First-principles data

DFT-PBEsol gives the coincidence interface of Mo(110) with N-terminated WC-type TaN(0001) (domain-matched at 15:14 surface unit cells, 0.4° twist, TaN carrying strains of 1.4% and -0.7%) (remark: not checked against measurements; an idealized interface) a work of cleaving inside the Mo, leaving its interfacial layer attached of 6.15 J/m².
DFT-PBEsol gives polar orthorhombic HfO2 (space group Pca2_1) with 12.5% of the cations replaced by Ta and 6.25% of the anions replaced by N (no applied stress, Hf28Ta4O60N4 quasirandom supercell (one configuration), homogeneous reversal via polar-spacer layer interchange) (remark: the same calculation in r2SCAN+rVV10 missed its lab check; real films switch at far lower fields) an intrinsic coercive field from the path's steepest slope (forward) of 15.1 MV/cm and an intrinsic coercive field from the path's steepest slope (backward) of 10.9 MV/cm.
transition-state theory on r2SCAN+rVV10 gives butanethiol adsorbed on amorphous InGaZnO4 surface with an OH density of 6.9 nm⁻² (surface cell area 1.16 nm²) (remark: not checked against measurements; one patch of a glass that a learned potential made; the slab has a lower form) a Arrhenius activation energy of molecular desorption (250 °C) of 0.90 eV, a log10 of the prefactor of molecular desorption in s⁻¹ (250 °C) of 18.0, a log10 of the rate constant of molecular desorption in s⁻¹ (150 °C) of 7.3, a log10 of the rate constant of molecular desorption in s⁻¹ (250 °C) of 9.4, a log10 of the rate constant of molecular desorption in s⁻¹ (350 °C) of 10.7 and a log10 of the rate constant of molecular desorption in s⁻¹ (450 °C) of 11.7.
HSE06-D3(BJ)//r2SCAN+rVV10 gives the reaction SiH2Cl2(g) → SiHCl2* + H* (dissociative adsorption) at the two atoms of one dimer (bare Ge and bare Ge) on 2×1-reconstructed clean Si(001) (2.36 nm² supercell) (remark: r2SCAN+rVV10 missed its lab check on barriers) an activation barrier (from the adsorbed state) of 0.58 eV, a transition-state energy (relative to the separated reactants) of 0.01 eV, a reverse barrier of 1.88 eV and an overall barrier (largest rise from any state to a later one) of 0.58 eV.
r2SCAN+rVV10 with PBEsol's Born charges and ε∞ predicts that a rutile cell of 16 TiO2 formula units with 2 Ti replaced with Al and 1 O atom removed (coherent (110) epitaxy on SnO2, most stable of the configurations tested, P1, ideal rutile setting with a ≤ b, single-domain state at 0 K, strain held fixed) (remark: this method missed its lab check; the rutile cell can't hold a distortion that may lower it; for one orientation of the dopants; the cell is polar, so this may be a frozen ferroelectric's response; undoped rutile TiO2 comes out much too soft) has a mean static permittivity of 72.0, a static permittivity normal to the film of 37.4, a static permittivity along a of 51.3, a static permittivity along b of 58.3 and a static permittivity along c of 107.
ωB97X-D3(BJ) gives the gas-phase reaction Hf(CH3)2Cp2 + Si(NH2)4 → Hf(CH3)(NH2)Cp2 + Si(CH3)(NH2)3 (second reactant: a molecular model of an amino group; surface modeled: silicon nitride) a Hf-C distance (reacting bond in the first reactant) of 2.25 Å, a Hf-C Mayer bond order (reacting bond in the first reactant) of 1.07, a Hirshfeld charge on the Hf in the first reactant of 0.53 e, a Si-N distance (reacting bond in the second reactant) of 1.72 Å, a Si-N Mayer bond order (reacting bond in the second reactant) of 1.18 and a Hirshfeld charge on the Si in the second reactant of 0.46 e.
transition-state theory on r2SCAN+rVV10 gives the reaction [C2H5O]* + MoO2Cl2 → Cl* + [C2H5O]MoO2Cl at a full inhibitor layer of ethanol (bound by EtOH → C2H5O* + ½ H2; 6.7 per nm²), less one molecule per cell, on bare TiN(100) (1.78 nm² cell, gas at 10 Pa) (remark: not checked against measurements; its electronic state is in doubt; no saddle was found; the adsorbed product is only the whole precursor, with a bridging ligand; the products lie above the transition state; with estimated vibrations) a log10 of the net rate per site in s⁻¹, ignoring competing reactions (250 °C) of -19.9, a log10 of the net rate per site in s⁻¹, ignoring competing reactions (400 °C) of -10.9 and a log10 of the net rate per site in s⁻¹, ignoring competing reactions (550 °C) of -5.2.
ωB97M-V//ωB97X-D3(BJ) predicts that the gas-phase electron-impact dissociative ionization MoCl5(OH) + e⁻ → Cl⁺ + MoCl4(OH) + 2e⁻ (remark: not checked against measurements) has a thermochemical threshold energy at 0 K of 13.97 eV.
r2SCAN+rVV10 gives the tetragonal polymorph of ZrO2 (P42/nmc) with 6.25% of its cations replaced by Sr, one cation plane normal to the polar phase's b axis being filled before the adjacent one is started, and 3.12% of its O sites left vacant to balance the charge (Zr30Sr2O62 supercell, zero stress) (remark: not checked against measurements) a Hill bulk modulus of 200 GPa and a Hill shear modulus of 68 GPa.
optB86b-vdW on r2SCAN geometries predicts that vacancy-assisted Al migration in iridium (Ir) in Fm-3m, No. 225 (Ir-site substitutional–vacancy pair, vacancy also on the Ir site) (remark: the same calculation in r2SCAN missed its lab check on differences between solutes) has an activation energy of diffusion with equilibrium vacancies of 4.11 eV and an activation energy of diffusion at a fixed vacancy concentration of 2.36 eV.
DFT-r2SCAN gives a self-supporting film (orientation (110), thickness 1.21 nm) of elemental rhodium (Rh) in Fm-3m, No. 225 (9-atomic-layer-thick film) (remark: not checked against measurements; magnetic here, unlike the bulk, perhaps spuriously) an excess energy over the bulk crystal (0 K) of 0.368 eV/atom and an excess energy per nominal surface area (0 K) of 2.59 J/m².
rev-vdW-DF2 on r2SCAN+rVV10 geometries gives the reaction Si-C + NH3 → Si-NH2 + H-C of one molecule with one Si-C bond in CH2-bridged OSG (SiCOH) with CH2 at 25% of the bridging sites (modeled as Si32C16O48H32) (averaged over 3 representative bonds) (remark: barely checked against measurements; the glass is a bond-switching model; probably about 0.2 eV too low, to judge by coupled cluster on molecules) a transition-state energy (relative to the free gas and the empty glass) of 2.20 eV and an activation barrier (from the molecule's lowest state beside the bond) of 2.56 eV.
HSE06 (partly with r2SCAN force constants) + T-matrix and Boltzmann transport predicts that Ge on Si's site in beta-Si3N4 in P63/m (charge -2, Ge relaxed off the site, like an interstitial beside a vacancy, no free-carrier scattering, 1e20 defects/cm³, averaged over directions) (remark: the same calculation in r2SCAN missed its lab check on dopants that give free carriers; the defect's scattering is probably a little low; may not be converged in the phonon mesh; this method makes the pure crystal's conductivity far too high) has a lattice thermal conductivity at 300 K (with only the defect's force-constant change) of 101 W/(m K).
r2SCAN with half a core hole gives an O atom (neighbours Zn at 1.98 Å (which has 4 O), Zn at 2.04 Å (4 O), Zn at 2.15 Å (5 O), In at 2.29 Å (5 O), Zn at 2.29 Å (5 O)) in a-In-Zn-O (cation ratio In:Zn = 1:3) (quenched sample no. 2, free of defects, convolved with a 1 eV broadening function, energies calibrated on the observed peak of ZnO) (remark: such values missed their lab check; a learned potential made the glass) an onset of the O K-edge absorption (where the cross-section reaches 0.25 Mb) of 531.43 eV, a centroid of the O K-edge absorption (over 528 to 548 eV) of 538.47 eV, a peak energy of the O K-edge absorption (1st of 2 peaks) of 537.2 eV and a peak energy of the O K-edge absorption (2nd of 2 peaks) of 546.6 eV.
r2SCAN ΔSCF on r2SCAN+rVV10 geometries gives a surface Ru atom (bonded to 9 Ru, and to O of the adsorbate; level with the adsorbate-free surface's top heavy atom) beside intact adsorbed BuOH on clean (0001) surface of ruthenium (areal coverage of 0.99 per square nanometer) (remark: its lab check passed, but had no case like this) a core-level Ru 3d5/2 binding energy (from the Fermi level, calibrated to one measured line) of 279.82 eV, a core-level Ru 3d5/2 binding-energy shift (relative to the substrate's own line) of -0.17 eV, an initial-state part of the Ru 3d5/2 shift (relative to the substrate's own line) of -0.13 eV and a final-state (screening) part of the Ru 3d5/2 shift (relative to the substrate's own line) of -0.04 eV.
LAK on r2SCAN geometries predicts that an O atom (bonded to 1 In, 1 Ga and 1 Zn at 1.88 to 2.08 Å) in a-InGaZnO (In:Ga:Zn = 2:2:1) (quenched, defect-free, sample ID 1) (remark: such values missed their lab check; a learned potential made the glass) has a quadrupole coupling C_Q of ¹⁷O of 3.22 MHz.
ωB97M-V without VV10//ωB97X-D3(BJ) predicts that gaseous ZnMe(OSiH3) (name: methyl(siloxo)zinc) has a dipole moment of 2.44 D.
rev-vdW-DF2 predicts that dissociation of adsorbed SiH3CH2CHCH2 into adsorbed SiH2CH2CHCH2 and an adsorbed H atom on Si-terminated PtSi(011) (axes b < a < c) (remark: not checked against measurements) has a reaction energy (each species adsorbed separately) of -0.97 eV.
HISS gives the point defect Ru_i in monoclinic hafnium(IV) oxide in P21/c, No. 14 (total magnetic moment 0 μB for q = 0 and 1 μB for q = -1, metastable configuration at q = -1) (remark: one charge is never the lowest (negative U); such values missed their lab check) a vertical photoionization energy (electron release from charge -1) of 0.95 eV.
HSE06 on r2SCAN geometries gives a Zn atom (bonded to 4 O at 1.87 to 2.02 Å) in a-InGaZnO (In:Ga:Zn = 1:3:6) (quenched, defect-free, sample ID 4) (remark: such values missed their lab check; a learned potential made the glass; the sign means little, as η is near 1) a quadrupole coupling C_Q of ⁶⁷Zn of -15.9 MHz.
ωB97M-V/SMD//B3LYP-D4 gives the fourth transition state in the aqueous cleavage of the Si-N bond of Si(SiH3)(NH2)2-NHSiH3 (a cluster model of silicon-rich nitride) by HF (3 further explicit waters, etchant at 1 mol/L, associative path; at this point: H transfer) a Si-N Wiberg bond order (bond to the leaving group) of 0.51, an intrinsic atomic orbital charge on the central Si of 1.47 e and an intrinsic atomic orbital charge on the leaving N of -1.02 e.
ωB97M-V//ωB97X-D3(BJ) predicts that gaseous SnCl(NEt2) (name: chloro(diethylamido)tin) (remark: not checked against measurements) has an adiabatic ionization energy of 7.61 eV.
PBEsol on r2SCAN+rVV10 geometries predicts that a free-standing wurtzite (P6_3mc) AlN(11-20) slab with 10 cation layers (1 HF adsorbed on each surface per 27 Å² cell) (remark: not checked against measurements) has a surface energy (mean of both faces, relative to the crystal and free HF at 0 K) of 0.68 J/m², an energy relative to the bulk wurtzite (P63mc) phase and free HF at 0 K of 112.7 meV per cation and an energy change from the bare film (per HF taken up, negative if favorable) of -2.946 eV.
PBEsol on HSE06 geometries gives the point defect W_i in 4H-carborundum (4H phase, +1 charge state, spin-1/2 state, near-C_3v geometry) a net spin on all the C atoms of 0.33 electrons, a net spin on all the Si atoms of 0.22 electrons and a net spin on all the W atoms of 0.45 electrons.
DD-PBE0 on HSE06 geometries gives a F_O-V_Zn pair in zinc monoxide (ZnO) (charge +1, spin 1, about Cs symmetry, nucleus: O with 4 Zn at 1.95 to 1.98 Å, 3.03 Å from the atom with the most spin, mean of 2 alike) an isotropic ¹⁷O hyperfine coupling a of -1.67 MHz, an axial ¹⁷O hyperfine coupling b (A∥ = a + 2b) of -2.93 MHz, a quadrupole coupling eQVzz/h of ¹⁷O of -0.62 MHz and a net spin on the atom (in its Voronoi cell) of 0.031 electrons.
DFT-r2SCAN gives a Ga atom (bonded to 4 O; 3.92 Å from the defect) at an O vacancy holding one H (charge -1; as H on metal; the missing O was bonded to 1 In and 2 Ga; nearest metals Ga at 1.4 Å, In at 1.9 Å, Ga at 2.1 Å, In at 3.4 Å and Ga at 3.5 Å) in a-InGaZnO (In:Ga:Zn = 1:4:1) (remark: such values missed their lab check; a learned potential made the glass; metals trap two of the electrons, and in HSE06 such forms are almost never as stable as charge +1) a quadrupole coupling C_Q of ⁷¹Ga of 13.6 MHz and a field-gradient asymmetry η of 0.69.
HSE06+rVV10 on r2SCAN+rVV10 geometries gives Bi single atom on freestanding 1H-MoS2 (monolayer) with a 21.8° tilt grain boundary of 5-7 dislocation cores and S-S bonds (adsorption site, 120-atom periodic sheet) (remark: the cell has a second, opposite boundary) a highest filled level relative to the vacuum (on the atom's side) of -5.48 eV and a lowest empty level relative to the vacuum (on the atom's side) of -5.08 eV.
r2SCAN+rVV10 predicts that HI adsorbed on amorphous SiO2 with 4.1 OH per nm² (coverage 0.69 per nm², intact) (remark: one small patch, and a learned potential made the glass; the surface is metastable, as it has a lower form) has a deformation energy of the surface of 0.02 eV, a deformation energy of the adsorbate of 0.01 eV, an interaction energy of the deformed adsorbate and surface of -0.46 eV, a nonlocal dispersion term of the adsorption energy of -0.16 eV, a zero-point energy change on adsorption of 0.04 eV and a highest harmonic wavenumber of the adsorbate of 2075 cm-1.
r2SCAN+rVV10 gives the P42/nmc tetragonal modification of Hf0.5Zr0.5O2 (no applied stress, one SQS realization with cell contents Hf16Zr16O64) an effective coordination number of Hf of 6.6, a mean bond length of Hf of 2.141 Å, an effective coordination number of Zr of 6.7, a mean bond length of Zr of 2.154 Å, an effective coordination number of O of 3.3 and a mean bond length of O of 2.147 Å.
DFT-HSE06 predicts that V_O in a-In-Ga-Zn-O (In:Ga:Zn = 3:1:1) (O site coordinated to 4 In, mean of 3 sites) (remark: a learned potential made the glass; not checked against measurements; the RPA puts such levels lower in energy; leaves out sites that trap nothing; some of its traps are shallow in r2SCAN, and may ionise in a larger cell) has a transition level below conduction band (+2/0) of -0.21 eV and a transition level below conduction band (+2/0, with both charges kept at one site) of -0.15 eV.
PBEsol+SOC + Landauer transport gives the Σ59 (553)[1-10] symmetric tilt grain boundary in CsCl-type IrAl (remark: the same calculation in r2SCAN missed its lab check on pure metals' clean boundaries; may not be converged) a specific resistance of 10.3 fΩ m², a mean electron reflection probability of 75.9 % and a Landauer conductance per area of 0.07389 ×10¹⁵ S/m².
RPBE gives the point defect Zn_Al in khatyrkite (copper dialuminide) (remark: not checked against measurements) a relaxation volume of -0.2 Å³, a slope of the formation energy with tensile biaxial strain in the (001) plane of -15 meV/% and a slope of the formation energy with tensile strain under uniaxial stress along [100] of -5 meV/%.